Simulation summary

AlSiCN [P3m1] | DFT (PBEsol) | ΘD (elastic) 1003 K
Cu3TlSeS [C2/m] | PET-OMat-S (machine-learned potential) | ΘD (elastic) 155.7 K
RbKAsOF5 [Imm2] | SevenNet-0+D3(BJ) (machine-learned potential) | ΘD (elastic) 201.2 K
SnHfO4 [P2_1/c] | DFT (PBEsol) | ΘD (elastic) 492.1 K
Ti2ZrHfN4 [Pmmm] | DFT (PBEsol) | ΘD (elastic) 698.4 K
sodium ozonide [P2_1] | DFT (PBEsol) | ΘD (elastic) 214.8 K
SnNb4Zr4Ge3 [Amm2] | PET-OMat-S (machine-learned potential) | ΘD (elastic) 336.1 K
KNaSb2O4 [C2] | DFT (PBEsol) | ΘD (elastic) 243.7 K
Mg4Rb2KCsP4 [I4mm] | HSE06 hybrid DFT | ΘD (elastic) 280.0 K
Mg2SnS3 [P-3m1] | DFT (PBEsol) | ΘD (elastic) 402.3 K
Ba2Sb2O2Te3 [C2/m] | MACE-MPA-0 (machine-learned potential) | ΘD (elastic) 188.0 K